{"formula": "InGaZnO4 (amorphous)", "case": "O atom (neighbours Ga at 1.85 Å (which has 4 O), Ga at 1.89 Å (4 O), Zn at 1.93 Å (4 O); 3.27 Å from the defect) at an O vacancy (charge +2; the missing O was bonded to 2 In and 1 Zn; nearest metals In at 2.2 Å, Ga at 2.4 Å, Zn at 2.7 Å, Ga at 3.0 Å and In at 3.0 Å), broadening = 1 eV, energy calibrated to expt. ZnO peak", "xc": "r2SCAN with a full core hole", "remark": "such values missed their lab check; a learned potential made the glass", "onset of the O K-edge absorption (where the cross-section reaches 0.25 Mb) [eV]": 532.91, "centroid of the O K-edge absorption (over 528 to 548 eV) [eV]": 538.62, "peak energy of the O K-edge absorption (the only peak) [eV]": 535.4}